Simulation summary

crystal & symmetry & case & method & remark & result \\
\hline
a-HfO2/a-InGa3Zn2O8 stack & - & O vacancy (charge +2; 4.1 Å into the amorphous InGa3Zn2O8 from the interface; nearest its centre are O at 2.3 Å, In at 2.3 Å and In at 2.4 Å) in a stack & PBEsol on HSE06 geometries & atoms' shifts narrowly missed their lab check; one small model of the interface; includes a wider rearrangement of the stack; atoms move off their sites & change in initial-state Ga 2p binding energy caused by the defect at one atom 3.3 Å from its centre 0.25 eV; change in initial-state Zn 2p binding energy caused by the defect at one atom 3.3 Å from its centre 0.47 eV; initial-state O 1s BE shift due to the defect for the atom with the lower of 2 distinct values 3.5 Å from its center 0.56 eV; defect-induced ΔEB(O 1s) (initial state, one atom 3.5 Å from the defect center, higher of 2 distinct values there) 0.75 eV; change in initial-state Zn 2p binding energy caused by the defect at one atom 3.5 Å from its centre 0.26 eV \\
monoclinic HfO2 & P21/c & defect pair of a hydrogen interstitial and a nitrogen interstitial (H_i–N_i), charge +2, C1 symmetry, atom: the defect's H, with 1 N and 2 Hf as neighbours & r2SCAN meta-GGA & the structure may be metastable in r2SCAN & on-site IFC along the stiffest principal axis (rest of the lattice fixed) 36.4 eV/Å²; second-largest eigenvalue of the single-atom Hessian (all other atoms frozen) 6.77 eV/Å²; minimum principal value of the onsite force-constant tensor Φii (all other atoms clamped) 5.98 eV/Å²; EZP(H) − EZP(D) in the harmonic approximation 101 meV \\
amorphous In-Ga-Zn oxide (In:Ga:Zn = 1:1:4) & - & Zn atom (bonded to 4 O; 3.73 Å from the defect) (the higher in shift of 2 such) at an O vacancy holding one H (charge +1; as H on metal; the missing O was bonded to 4 Zn; nearest metals Zn at 2.0 Å, Zn at 2.0 Å, Zn at 2.0 Å, Zn at 3.0 Å and Zn at 3.4 Å) & r2SCAN meta-GGA & not checked against measurements; a learned potential made the glass; without the cell's charged background, about 0.2 eV higher per unit of positive charge; with the core hole its sign may differ & Zn 1s binding energy shift in the initial-state approximation, relative to the Zn mean in the pristine film -0.07 eV; initial-state Zn 1s core-level binding energy shift relative to the same atom in the defect-free structure 0.03 eV \\
the third transition state in the aqueous cleavage of the Si-O bond of Si(OH)2F-OSiH3 (a cluster model of SiO2) by two HF & - & 3 further explicit waters, etchant at 1 mol/L, its parts already together, associative path; at this point: Si-O breaks and H transfer & B3LYP-D4/C-PCM & - & d(Si–O) for the bond to the leaving group 2.244 Å; magnitude of the imaginary vibrational frequency 149 cm⁻¹ \\
amorphous-phase InGaZnO4 & - & Ga atom (bonded to 5 O; 3.37 Å from the defect) at an O vacancy holding two H (charge +2; as one H on metal and a hydroxyl; the missing O was bonded to 3 In and 1 Zn; nearest metals In at 2.0 Å, In at 2.3 Å, In at 2.4 Å, Zn at 2.4 Å and Zn at 3.0 Å) & r2SCAN meta-GGA & such values missed their lab check; a learned potential made the glass & C_Q(⁷¹Ga) -22.6 MHz; EFG tensor asymmetry 0.30 \\
gas-phase reaction Hf(CH3)2Cp2 + cyclo[NHSiH2NHSiH2] → Hf(cyclo[NSiH2NHSiH2])(CH3)Cp2 + CH4 & - & second reactant: a molecular model of a silazane ring of two Si; surface modeled: silicon nitride & ωB97M-V//ωB97X-D3(BJ) & not checked against measurements; a structure keeps a stray imaginary mode & activation enthalpy at 298 K relative to the separated reactants on the singlet surface 46.8 kJ/mol \\
Fe substituting for Ti with an associated O vacancy at the (100) 180° domain wall in the tetragonal phase of PbTiO3 & - & a and b fixed to the SrTiO3 lattice, charge state +1, defect pair at (0.5, 0.5, 0.5) and (0.5, 0.5, 0) in the nonpolar parent cell, wall area 65 Å² per pair, wall kept planar during motion & PBEsol on r2SCAN+rVV10 geometries & not checked against measurements & domain-wall motion barrier without the defect, for the same wall area 0.317 eV \\
the gas-phase dissociative ionization e⁻ + GaH(OH2) → GaH + H2O⁺ + 2 e⁻ & - & - & ωB97M-V//ωB97X-D3(BJ) & not checked against measurements & 0 K thermochemical limit for the reaction 12.73 eV \\
amorphous Ga-Zn oxide (Ga:Zn = 1:1) & - & Ga atom (neighbours O at 1.81, 1.85 and 1.90 Å; H at 1.62 Å; nearest metal Zn at 3.00 Å; 1.62 Å from the defect) at an O vacancy holding one H (charge 0; as H on metal; the missing O was bonded to 2 Ga and 1 Zn; nearest metals Zn at 1.8 Å, Ga at 1.9 Å, Ga at 2.1 Å, Zn at 3.4 Å and Ga at 3.5 Å) & r2SCAN meta-GGA & a learned potential made the glass; this form is never the stable one in HSE06 & atomic s spin population ρs in the PAW sphere 0.023 electrons; α minus β p-electron population in the atom's PAW sphere 0.028 electrons; spin-up minus spin-down d occupation in the atom's PAW sphere 0.003 electrons \\
gaseous cyclo[CH2CH2CH2CHCH] & - & - & PBE0-D3(BJ) & - & electric dipole moment 0.25 D; HOMO eigenvalue -6.83 eV; theoretical H-L gap 6.71 eV; zero-point energy 307.3 kJ/mol; standard molar entropy S°_m(298 K) 289 J/(mol K) \\
H/Si(100)-(2×1) at one H per dimer atom & - & reaction Si-H* + Si(nPr)(OMe)3 → Si-OMe* + SiH(nPr)(OMe)2 (Si(nPr)(OMe)3 = trimethoxy(propyl)silane), 1.18 nm² supercell & optB88-vdW//r2SCAN+rVV10 & not checked against measurements & E(adsorbed products) − E(separated reactants) -0.34 eV; E(separated products) − E(separated reactants) 0.24 eV; E_des of the gaseous product 0.58 eV \\
clean W(110) vs. methylated amorphous SiO2 as a proxy for SiOCH, with Si-CH3 and OH densities of 2.8 and 1.4 nm⁻² & - & initial uptake of bis(ethylcyclopentadienyl)ruthenium after the inhibitor bis(dimethylamino)dimethylsilane (100 Pa; a layer with a one-molecule gap in each cell wherever it stays, which leaves SiOCH with none), under 10 Pa of precursor & transition-state theory on rev-vdW-DF2//r2SCAN+rVV10 (no better than guessing on published processes) & this method missed its lab check on sticking probabilities; first steps on ideal surfaces, not a film's selectivity; one patch of a glass that a learned potential made; the limits are for a further step that takes 1 s or no time; the slab may have a lower form; this approach missed its lab check on selectivity; uptake on SiOCH may be too high; uptake on W(110) may be too high & lower bound on log10 of the ratio of uptake rates, W(110) to SiOCH, at 150 °C 19.1; upper bound on log10 of the uptake-rate ratio, W(110) to SiOCH, at 150 °C 22.0 \\